DFT results

Compound; Space group; Case; Theory; Remark; Surface energy [J/m²]
COTi2(11-20) slab; R-3m, rhombohedral; d_slab = 9.0 Å; PBE+U; doubtful: it includes the strain energy of another functional's geometry; 2.42
Co2NiSi6(100) slab; Immm, orthorhombic; d_slab = 5.6 Å; SevenNet-l3i5 (machine-learned potential); -; 1.53
fluorite cadmium fluoride(111) slab; Fm-3m, cubic; d_slab = 9.3 Å; revTPSS; doubtful: it includes the strain energy of another functional's geometry; 0.32
Ru2TaV(110) slab; P4/mmm, tetragonal; d_slab = 6.2 Å; PET-MAD-S 1.6 (machine-learned potential); -; 2.91
CuIr(11-20) slab; P-6m2, hexagonal; d_slab = 6.6 Å; MACE-MPA-0 (machine-learned potential); -; 2.12
GeSiW(100) slab; I4mm, tetragonal; d_slab = 9.9 Å; r2SCAN meta-GGA; doubtful: it includes the strain energy of another functional's geometry; 2.44
CoMo2(101) slab; I4/mcm, tetragonal; d_slab = 9.2 Å; EAM (force field); -; 2.26
orthorhombic silver indium sulfide(010) slab; -; d_slab = 4.1 Å; GGA-PBEsol; -; 0.37
Cr3Fe2(100) slab; C2/m, monoclinic; d_slab = 17.1 Å; MEAM (force field); -; 2.29
MgO2Zn(110) slab; P4/mmm, tetragonal; d_slab = 12.7 Å; CHGNet 0.3.0 (machine-learned potential); -; 0.57
Ag4WO4; I4/mmm; (001) surface, 9.7 Å film; r2SCAN meta-GGA; -; 0.32
Au2LaSn(110) slab; Fm-3m, cubic; d_slab = 10.3 Å; GGA-PBE; -; 0.71